SiBr4 (space group C2/c, no. 15) / rev-vdW-DF2 / onset of strong absorption (10 per μm): 4.186 eV / reflectance at 589 nm: 11.20 % / refractive index at 589 nm: 2.006 / extinction coefficient at 589 nm: 0.000 / refractive index at 193 nm: 2.163 / extinction coefficient at 193 nm: 0.977